Calculated properties

| Formula | Symmetry | System | Method | Remark | Magnetic moment [μB/atom] |
|---|---|---|---|---|---|
| NiFeSb2O8 | Cmmm | - | r2SCAN-L | - | 0.33 |
| MnCu₂NiTe₄ | P4̄2m, No. 111 | - | DFT-PBEsol | - | 0.00 |
| Fe3Cu5 | P2/m | at 4 GPa | DFT-PBEsol | doubtful | 0.00 |
| MnCr2SiSe6 | R3 | - | DFT-PBEsol | - | 0.93 |
| IrCo₂PtAl₄ | R3̄m, No. 166 | - | MS-B86bl | - | 0.23 |
| MnGa2Se4 | I-4 | +0.5% uniaxial strain along [001] | hybrid DFT (HSE06) | - | 0.71 |
| CoNi₂Ga | P4/mmm, No. 123 | - | DFT (r2SCAN) | - | 0.55 |
| orthorhombic yttrium chromite | - | - | hybrid DFT (HSE06) | not the ground state | 0.60 |